Simulation summary

amorphous SiO2 with 4.1 OH/nm², bis(cyclopentadienyl)ruthenium adsorbed on a full inhibitor layer of bis(dimethylamino)dimethylsilane (bound by SiMe2(NMe2)2 + H* → SiC4H12N* + C2H7N; 2.1 per nm²), less one molecule per cell,, 1.45 nm² periodic slab model; r2SCAN+rVV10 (remark: one patch of a glass that a learned potential made; the reference layer relaxed to a lower form; the slab has a lower form); d(H_ads–O_surf), shortest: 2.36 angstrom; height of the precursor Ru atom above the topmost heavy atom of the undisturbed layer: -0.3 angstrom; sum of the Bader net atomic charges over the adsorbed molecule: 0.01 e